First-principles data

compound & symmetry & functional & result \\
\hline
AgRuZrSc & P4mm, #99 & r2SCAN & avg. Bader vol. (Sc) 11.1 Å^3; avg. Bader vol. (Zr) 14.6 Å^3; avg. Bader vol. (Ru) 23.9 Å^3; avg. Bader vol. (Ag) 24.6 Å^3 \\
Zn3As2O6 & Pbam, #55 & r2SCAN & avg. Bader vol. (Zn) 11.4 Å^3; avg. Bader vol. (As) 21.1 Å^3; avg. Bader vol. (O) 15.6 Å^3 \\